non-crystalline In-Ga oxide of metal composition In:Ga = 1:1, In atom (bonded to 5 O; 3.79 Å from the defect) at an O vacancy holding one H (charge +1; as H on metal; the missing O was bonded to 1 In and 2 Ga; nearest metals Ga at 1.9 Å, Ga at 1.9 Å, In at 2.4 Å, In at 3.4 Å and Ga at 3.5 Å) by LAK on r2SCAN geometries (remark: such values missed their lab check, which had only other elements; a learned potential made the glass) → ¹¹⁵In nuclear quadrupole coupling constant (C_Q) 101 MHz
amorphous oxide with a metal composition of In:Ga:Zn = 3:1:1, In atom (bonded to 7 O at 2.13 to 2.62 Å), non-defective cell, melt-quench realization 7 by r²SCAN (remark: such values missed their lab check, which had only other elements; a learned potential made the glass) → ¹¹⁵In nuclear quadrupole coupling constant (C_Q) -173 MHz, ηQ 0.63
amorphous In-Ga-Zn oxide (In:Ga:Zn = 4:1:1), In atom (bonded to 6 O; 3.54 Å from the defect) at interstitial H (charge -1; as a hydroxyl; nearest metals Zn at 2.5 Å, In at 2.5 Å, In at 2.7 Å, In at 2.8 Å and In at 3.0 Å) by r²SCAN (remark: such values missed their lab check, which had only other elements; a learned potential made the glass; metals trap two of the electrons, and in HSE06 such forms are almost never as stable as charge +1; includes a lasting rearrangement of the glass) → ¹¹⁵In nuclear quadrupole coupling constant (C_Q) 71 MHz, ηQ 0.86
amorphous In-Ga-Zn oxide (In:Ga:Zn = 2:3:1), In atom (bonded to 6 O; 2.77 Å from the defect) at interstitial H (charge -1; as a hydroxyl; nearest metals Ga at 2.3 Å, Ga at 2.4 Å, In at 2.7 Å, In at 2.8 Å and In at 3.0 Å) by LAK on r2SCAN geometries (remark: such values missed their lab check, which had only other elements; a learned potential made the glass; metals trap two of the electrons, and in HSE06 such forms are almost never as stable as charge +1; includes a lasting rearrangement of the glass) → ¹¹⁵In nuclear quadrupole coupling constant (C_Q) -193 MHz
amorphous oxide with a metal composition of In:Ga:Zn = 10:1:1, In atom (bonded to 5 O; 2.89 Å from the defect) at interstitial H (charge +1; as a hydroxyl; nearest metals Zn at 2.5 Å, In at 2.8 Å, In at 2.9 Å, In at 2.9 Å and In at 3.0 Å) by HSE06 on r2SCAN geometries (remark: such values missed their lab check, which had only other elements; a learned potential made the glass) → ¹¹⁵In nuclear quadrupole coupling constant (C_Q) 303 MHz
glassy In2O3, In atom (bonded to 6 O at 2.10 to 2.32 Å), non-defective cell, melt-quench realization 5 by r²SCAN (remark: such values missed their lab check, which had only other elements; a learned potential made the glass) → ¹¹⁵In nuclear quadrupole coupling constant (C_Q) -132 MHz, ηQ 0.84
non-crystalline In-Zn oxide of metal composition In:Zn = 1:1, In atom (with a share of the trapped electrons; neighbours O at 2.10, 2.16, 2.24 and 2.61 Å; H at 2.42 Å; nearest metal Zn at 2.63 Å; 1.6 Å from the defect) at an O vacancy with one H 2.0 Å away (charge -1; as H on metal; the missing O was bonded to 1 In and 3 Zn; the metals nearest to the vacant site are In at 1.6 Å, Zn at 1.9 Å, Zn at 2.1 Å, Zn at 2.6 Å and Zn at 3.3 Å) by r²SCAN (remark: such values missed their lab check, which had only other elements; a learned potential made the glass; it may ionize in a larger cell; metals trap two of the electrons, and in HSE06 such forms are almost never as stable as charge +1) → ¹¹⁵In nuclear quadrupole coupling constant (C_Q) -326 MHz, ηQ 0.59
non-crystalline In-Zn oxide of metal composition In:Zn = 1:2, In atom (bonded to 5 O; to 6 O without the defect; 2.50 Å from the defect) at an O vacancy holding one H (charge +1; as H on metal; the missing O was bonded to 2 In and 2 Zn; nearest metals Zn at 2.0 Å, In at 2.1 Å, Zn at 2.1 Å, In at 2.5 Å and Zn at 2.9 Å) by LAK on r2SCAN geometries (remark: such values missed their lab check, which had only other elements; a learned potential made the glass) → ¹¹⁵In nuclear quadrupole coupling constant (C_Q) 260 MHz
non-crystalline In-Ga oxide of metal composition In:Ga = 1:2, In atom (bonded to 5 O; 2.71 Å from the defect) at interstitial H (charge +1; as a hydroxyl; nearest metals Ga at 2.4 Å, In at 2.6 Å, In at 2.7 Å, In at 3.0 Å and Ga at 3.1 Å) by HSE06 on r2SCAN geometries (remark: such values missed their lab check, which had only other elements; a learned potential made the glass) → ¹¹⁵In nuclear quadrupole coupling constant (C_Q) 208 MHz
non-crystalline In-Zn oxide of metal composition In:Zn = 5:1, In atom (bonded to 5 O; 3.55 Å from the defect) at an O vacancy (charge +2; the missing O was bonded to 1 In and 2 Zn; nearest metals Zn at 2.0 Å, Zn at 2.1 Å, In at 2.3 Å, Zn at 3.2 Å and In at 3.6 Å) by r²SCAN (remark: such values missed their lab check, which had only other elements; a learned potential made the glass) → ¹¹⁵In nuclear quadrupole coupling constant (C_Q) -225 MHz, ηQ 0.82
non-crystalline In-Ga oxide of metal composition In:Ga = 3:1, In atom (bonded to 5 O; 3.93 Å from the defect) at interstitial H (charge -1; as H on metal; nearest metals In at 1.9 Å, In at 1.9 Å, In at 2.4 Å, In at 3.1 Å and In at 3.2 Å) by r²SCAN (remark: such values missed their lab check, which had only other elements; a learned potential made the glass; usually not the lowest form at this charge) → ¹¹⁵In nuclear quadrupole coupling constant (C_Q) -158 MHz, ηQ 0.82
amorphous In-Ga oxide (In:Ga = 2:1), In atom (bonded to 6 O; 3.39 Å from the defect) at an O vacancy (charge +2; the missing O was bonded to 2 In and 1 Ga; nearest metals Ga at 2.0 Å, In at 2.0 Å, In at 2.5 Å, In at 3.4 Å and In at 3.4 Å) by r²SCAN (remark: such values missed their lab check, which had only other elements; a learned potential made the glass) → ¹¹⁵In nuclear quadrupole coupling constant (C_Q) 86 MHz, ηQ 0.43
amorphous oxide with a metal composition of In:Ga:Zn = 1:4:1, In atom (bonded to 6 O at 2.12 to 2.27 Å), non-defective cell, melt-quench realization 7 by r²SCAN (remark: such values missed their lab check, which had only other elements; a learned potential made the glass) → ¹¹⁵In nuclear quadrupole coupling constant (C_Q) 117 MHz, ηQ 0.62
amorphous In-Ga-Zn oxide (In:Ga:Zn = 1:2:1), In atom (bonded to 6 O; 2.61 Å from the defect) at interstitial H (charge +1; as a hydroxyl; nearest metals Ga at 2.3 Å, In at 2.6 Å, Ga at 2.8 Å, Ga at 2.8 Å and Ga at 2.9 Å) by r²SCAN (remark: such values missed their lab check, which had only other elements; a learned potential made the glass) → ¹¹⁵In nuclear quadrupole coupling constant (C_Q) 176 MHz, ηQ 0.08
amorphous In-Ga-Zn oxide (In:Ga:Zn = 3:2:1), In atom (bonded to 6 O at 2.07 to 2.33 Å), defect-free, quenched sample 6 by HSE06 on r2SCAN geometries (remark: such values missed their lab check, which had only other elements; a learned potential made the glass) → ¹¹⁵In nuclear quadrupole coupling constant (C_Q) 187 MHz
non-crystalline In-Zn oxide of metal composition In:Zn = 1:3, In atom (bonded to 4 O and 1 H; to 5 O without the defect; 2.09 Å from the defect) at an O vacancy holding one H (charge +1; as H on metal; the missing O was bonded to 3 In and 1 Zn; nearest metals In at 2.0 Å, In at 2.3 Å, Zn at 2.6 Å, In at 2.7 Å and In at 3.6 Å) by r²SCAN (remark: such values missed their lab check, which had only other elements; a learned potential made the glass) → ¹¹⁵In nuclear quadrupole coupling constant (C_Q) 374 MHz, ηQ 0.44
amorphous oxide with a metal composition of In:Ga:Zn = 5:1:3, In atom (bonded to 5 O at 2.09 to 2.18 Å), non-defective cell, melt-quench realization 5 by r²SCAN (remark: such values missed their lab check, which had only other elements; a learned potential made the glass) → ¹¹⁵In nuclear quadrupole coupling constant (C_Q) 242 MHz, ηQ 0.58
amorphous In-Ga-Zn oxide (In:Ga:Zn = 2:1:2), In atom (bonded to 5 O; 3.74 Å from the defect) at interstitial H (charge -1; as a hydroxyl; nearest metals Zn at 2.4 Å, Zn at 2.5 Å, In at 2.7 Å, In at 2.9 Å and In at 3.0 Å) by r²SCAN (remark: such values missed their lab check, which had only other elements; a learned potential made the glass; it may ionize in a larger cell; metals trap two of the electrons, and in HSE06 such forms are almost never as stable as charge +1; includes a lasting rearrangement of the glass) → ¹¹⁵In nuclear quadrupole coupling constant (C_Q) 248 MHz, ηQ 0.46
amorphous In-Ga-Zn oxide (In:Ga:Zn = 2:1:3), In atom (bonded to 6 O; to 5 O without the defect; 3.79 Å from the defect) at interstitial H (charge -1; as a hydroxyl; nearest metals Zn at 2.4 Å, Ga at 2.5 Å, Ga at 2.5 Å, Ga at 2.6 Å and Zn at 3.3 Å) by LAK on r2SCAN geometries (remark: such values missed their lab check, which had only other elements; a learned potential made the glass; metals trap two of the electrons, and in HSE06 such forms are almost never as stable as charge +1; includes a lasting rearrangement of the glass) → ¹¹⁵In nuclear quadrupole coupling constant (C_Q) 203 MHz
non-crystalline In-Zn oxide of metal composition In:Zn = 2:1, In atom (bonded to 6 O; 3.60 Å from the defect) at interstitial H (charge -1; as H on metal; nearest metals In at 1.8 Å, In at 1.9 Å, Zn at 2.9 Å, In at 3.0 Å and In at 3.2 Å) by r²SCAN (remark: such values missed their lab check, which had only other elements; a learned potential made the glass; usually not the lowest form at this charge) → ¹¹⁵In nuclear quadrupole coupling constant (C_Q) 108 MHz, ηQ 0.87
amorphous oxide with a metal composition of In:Ga:Zn = 1:1:2, In atom (with a share of the trapped electrons; neighbours O at 2.11, 2.12, 2.25 and 2.44 Å; nearest metal Ga at 2.67 Å; 4.56 Å from the defect) at interstitial H (charge -1; as a hydroxyl; nearest metals Zn at 2.5 Å, Zn at 2.6 Å, Zn at 2.6 Å, Zn at 2.6 Å and In at 2.7 Å) by HSE06 on r2SCAN geometries (remark: such values missed their lab check, which had only other elements; a learned potential made the glass; it may ionize in a larger cell; metals trap two of the electrons, and in HSE06 such forms are almost never as stable as charge +1; includes a lasting rearrangement of the glass) → ¹¹⁵In nuclear quadrupole coupling constant (C_Q) 348 MHz, ηQ 0.44
amorphous oxide with a metal composition of In:Ga:Zn = 3:1:2, In atom (bonded to 6 O; 3.86 Å from the defect) at an O vacancy holding one H (charge -1; as H on metal; the missing O was bonded to 1 In and 2 Zn; nearest metals Zn at 1.8 Å, Zn at 2.0 Å, In at 2.1 Å, In at 3.3 Å and Ga at 3.4 Å) by LAK on r2SCAN geometries (remark: such values missed their lab check, which had only other elements; a learned potential made the glass; it may ionize in a larger cell; metals trap two of the electrons, and in HSE06 such forms are almost never as stable as charge +1) → ¹¹⁵In nuclear quadrupole coupling constant (C_Q) -118 MHz
amorphous In-Ga oxide (In:Ga = 1:5), In atom (bonded to 6 O; 3.77 Å from the defect) at an O vacancy holding one H (charge -1; as H on metal; the missing O was bonded to 1 In and 2 Ga; nearest metals In at 1.8 Å, Ga at 2.0 Å, Ga at 2.2 Å, Ga at 3.3 Å and Ga at 3.5 Å) by r²SCAN (remark: such values missed their lab check, which had only other elements; a learned potential made the glass; metals trap two of the electrons, and in HSE06 such forms are almost never as stable as charge +1) → ¹¹⁵In nuclear quadrupole coupling constant (C_Q) -184 MHz, ηQ 0.77